amorphous In-Zn oxide (In:Zn = 1:3), O atom (bonded to 2 In and 2 Zn; 2.92 Å from the defect) at interstitial H (charge +1; as a hydroxyl; nearest metals Zn at 2.2 Å, Zn at 2.3 Å, Zn at 2.5 Å, Zn at 2.7 Å and Zn at 2.7 Å) by LAK on r2SCAN geometries (remark: such values missed their lab check; a learned potential made the glass) -> ¹⁷O quadrupolar coupling constant C_Q 1.60 MHz
a-In–Ga–Zn–O with cation ratio In:Ga:Zn = 2:3:1, O atom (bonded to 1 In and 2 Ga; 3.40 Å from the defect) at an O vacancy (charge +2; the missing O was bonded to 2 Ga and 1 Zn; nearest metals Ga at 2.0 Å, Zn at 2.1 Å, Zn at 2.7 Å, Ga at 3.2 Å and Ga at 3.2 Å) by LAK on r2SCAN geometries (remark: such values missed their lab check; a learned potential made the glass; includes a lasting rearrangement of the glass; the sign means little, as η is near 1) -> ¹⁷O quadrupolar coupling constant C_Q -5.21 MHz
amorphous In-Ga-O with In:Ga = 3:1, O atom (bonded to 2 In and 1 Ga; 3.63 Å from the defect) at an O vacancy holding two H (charge 0; as two H on metals; the missing O was bonded to 3 In and 1 Ga; nearest metals Ga at 2.1 Å, In at 2.2 Å, In at 2.2 Å, In at 2.3 Å and In at 3.6 Å) by r²SCAN (remark: such values missed their lab check; a learned potential made the glass) -> ¹⁷O quadrupolar coupling constant C_Q 4.51 MHz, asymmetry parameter of the nuclear quadrupole interaction 0.15
amorphous Ga-Zn-O with Ga:Zn = 2:1, O atom (bonded to 2 Ga and 1 Zn; 3.92 Å from the defect) at an O vacancy (charge +2; the missing O was bonded to 2 Ga and 2 Zn; nearest metals Ga at 2.2 Å, Zn at 2.4 Å, Ga at 2.4 Å, Zn at 2.7 Å and Zn at 2.8 Å) by HSE06 on r2SCAN geometries (remark: such values missed their lab check; a learned potential made the glass) -> ¹⁷O quadrupolar coupling constant C_Q -2.60 MHz